First-principles data

compound & symmetry & case & theory & remark & highest zone-center phonon [cm⁻¹] \\
\hline
VCuSe2 & P63mc, no. 186 & - & PET-OMat-S (machine-learned potential) & without LO-TO splitting & 340 \\
GdZnAsO & R-3m & - & SevenNet-0 (machine-learned potential) & without LO-TO splitting & 401 \\
Hf2Pt2AlSb & I-42d & - & PBEsol & without LO-TO splitting & 301 \\
O1-nickel dioxide & - & - & MACE-MPA-0+D3(BJ) (machine-learned potential) & doubtful: it relaxed to a cell whose proportions differ from the given one's by over 8%; without LO-TO splitting & 612 \\
cadmium metasilicate (CdSiO3) & R-3, no. 148 & - & PBEsol & without LO-TO splitting & 758 \\
Ga3Al2P5 & R3m, no. 160 & - & r2SCAN & without LO-TO splitting & 472 \\
SnGe3S2Se2 & R3m, no. 160 & (0001)-plane biaxial strain: -1.5% & r2SCAN & doubtful: it relaxed to a cell whose proportions differ from the given one's by over 8%; without LO-TO splitting & 287 \\
TiTaNb & I4mm & - & HSE06 & without LO-TO splitting & 204 \\
BeCdSe2 & P-4m2, no. 115 & same cell size and shape as BeZnSe2 & r²SCAN+D4 & without LO-TO splitting & 542 \\
CdZn3TeSe3 & Pm, no. 6 & - & BEEF-vdW & without LO-TO splitting & 200 \\
BaH4O2BrCl & Cm, no. 8 & - & MACE-MPA-0 (machine-learned potential) & without LO-TO splitting & 3452 \\
Ta3Ir5 & Amm2, no. 38 & - & PET-MAD-S 1.6 (machine-learned potential) & without LO-TO splitting & 208 \\
CdZn4S2Te3 & R3m & +0.8% biaxial strain in the (10-10) plane & PBEsol & without LO-TO splitting & 315 \\
BaZnBO3F & P-6, no. 174 & (11-20)-plane biaxial strain: +1% & r2SCAN & without LO-TO splitting & 1248 \\
PtS6F2 & C2/m, no. 12 & same cell size and shape as NiS6F2 & r²SCAN+rVV10 & without LO-TO splitting & 556 \\
Ta3ZrVN5 & P3m1, no. 156 & - & MACE-MPA-0 (machine-learned potential) & without LO-TO splitting & 529 \\
Ag2Ga2S3Te & P3m1, no. 156 & - & r²SCAN+D3(BJ) & without LO-TO splitting & 260 \\
MgBe2ZnS4 & P-42m, no. 111 & (001)-plane biaxial strain: -1% & PBEsol & without LO-TO splitting & 569 \\
Ca2Ga2Se5 & P-3m1 & - & rev-vdW-DF2 & without LO-TO splitting & 310 \\
MgSn2WO6 & R3, no. 146 & - & PBEsol & without LO-TO splitting & 801 \\
Y4AuZn & P4/mmm, no. 123 & - & r2SCAN & without LO-TO splitting & 143 \\
Cd5Al3 & P4/mmm, no. 123 & - & PET-OMat-S (machine-learned potential) & without LO-TO splitting & 178 \\
Ca2Pd3Ga & R-3m, no. 166 & - & SevenNet-0 (machine-learned potential) & without LO-TO splitting & 218 \\
Co2NiGe2 & R3m, no. 160 & pressure: 4 GPa & PBEsol & without LO-TO splitting & 287 \\